First-principles data

* CuP2O6 (C2/c, no. 15): r2SCAN mass density 3.33 g/cm^3, formation energy ΔE_cp relative to the most competing phases 17 meV atom⁻¹, energy of cohesion 5.03 eV/atom
* cubic Li3Bi: r2SCAN+rVV10 mass density 5.13 g/cm^3, energy of cohesion 2.47 eV/atom [experiment: density = 5.06 g/cm³ (Fm-3m)]
* Sr2Ag3Si5 (P-4m2, no. 115): PBE mass density 5.23 g/cm^3, formation energy ΔE_cp relative to the most competing phases 64 meV atom⁻¹, energy of cohesion 3.59 eV/atom, electronic density of states at the Fermi level N(E_F) 0.36 per eV per atom
* CCl4 (Cmcm, no. 63): r2SCAN+D4 mass density 2.02 g/cm^3